| Formula | Space group | Case | Method | Remark | E_surf [J m⁻²] |
|---|---|---|---|---|---|
| ZrRuN2 | R-3m, No. 166 | (11-20) surface, 10.0 Å thin film | DFT (PBEsol) | doubtful: it includes the strain energy of another functional's geometry | 3.04 |
| NbAs | I41md | (110) surface, 7.3 Å film | PET-OMat-S (machine-learned potential) | - | 1.85 |
| MgZnO2 | C2/m, No. 12 | (010) surface, 6.1 Å thin film | rigid-ion Morse (force field) | - | 1.96 |
| L12 PdPt3 | - | (111) surface, 9.1 Å thin film | PET-OMat-S (machine-learned potential) | - | 1.46 |
| PVO4 | I-4 | (100) surface, 5.2 Å film | DFT (PBE) | - | 0.30 |
| AgCoNiAl3 | P3m1 | (11-20) surface, 6.3 Å film | DFT (PBE) | - | 1.28 |
| LuF3 | P-3m1 | (10-10) surface, 6.7 Å film | DFT (PBE) | - | 0.27 |
| AuAg | Pmmn, No. 59 | (010) surface, 8.1 Å thin film | DFT (PBE) | doubtful: it includes the strain energy of another functional's geometry | 0.80 |
| Rb2PdAgF6 | I4/mmm | (100) surface, 9.2 Å film | r2SCAN meta-GGA | doubtful: it includes the strain energy of another functional's geometry | 0.42 |
| NiAgCu4 | Cm, No. 8 | (010) surface, 5.5 Å thin film | DFT (PBE) | - | 1.41 |
| Ta2CAl | R-3m, No. 166 | (11-20) surface, 7.7 Å thin film | DFT (PBEsol) | - | 2.80 |
| KSbSe2 | P2/c, No. 13 | (001) surface, 18.8 Å thin film | rev-vdW-DF2 | doubtful: it includes the strain energy of another functional's geometry | 0.23 |
| hexagonal LaCl3 | P63/m | (0001) surface, 6.5 Å film | PET-OMat-S (machine-learned potential) | - | 0.34 |
| PtCoO2 | R-3m | (11-20) surface, 7.0 Å film | r2SCAN meta-GGA | doubtful: it includes the strain energy of another functional's geometry | 1.98 |
| RuNiGeSi | Pmn21, No. 31 | (010) surface, 5.5 Å thin film | SevenNet-l3i5 (machine-learned potential) | - | 1.70 |
| marcasite-type ruthenium diantimonide | - | (010) surface, 13.3 Å thin film | DFT (PBEsol) | - | 1.34 |
| Ru2GaBi | P21, No. 4 | (001) surface, 5.1 Å thin film | DFT (PBEsol) | - | 0.80 |
| Pd2Pt4Ge3 | Amm2, No. 38 | (010) surface, 17.3 Å thin film | PET-OMat-S (machine-learned potential) | - | 1.20 |
| CaSiGe | R3m, No. 160 | (11-20) surface, 5.8 Å thin film | r2SCAN+D3(BJ) | doubtful: it includes the strain energy of another functional's geometry | 1.12 |
| InAlN2 | Pna21, No. 33 | (010) surface, 13.3 Å thin film | r2SCAN meta-GGA | doubtful: it includes the strain energy of another functional's geometry | 1.96 |
| C54-titanium disilicide | - | (010) surface, 6.1 Å thin film | MACE-MPA-0 (machine-learned potential) | - | 1.98 |
| sodium sulphate-V | - | (001) surface, 15.4 Å thin film | PET-OMat-S (machine-learned potential) | - | 0.31 |
| wurtzite zinc sulphide | P63mc, No. 186 | (11-20) surface, 7.7 Å thin film | PBE+D3(BJ) | doubtful: it includes the strain energy of another functional's geometry | 0.69 |
| KSbS2 | C2/c | (001) surface, 11.9 Å film | PBE+D3(BJ) | doubtful: it includes the strain energy of another functional's geometry | 0.29 |